First-principles data

## ordered AgCuMg0.5Cd0.5SiTe4 (P1)
r2SCAN+rVV10 results
bulk modulus K: 50 GPa

## Mn5 Si3 (P6_3/mcm)
HSE06 results
computed VBM–CBM gap: 0.0 eV
measured: band gap 0 eV (metallic, no gap)